Computed values

1. Mn5Pt in Cmmm: PET-OMat-S (machine-learned potential) volume 12.9 Å³/atom
2. ZnNiBaCl6 in P312, no. 149: GGA-PBEsol volume 25.0 Å³/atom
3. RhPSe in P213, no. 198, at a pressure of 10 GPa: LDA volume 15.1 Å³/atom
4. LuIrF6 in R-3: HSE volume 16.5 Å³/atom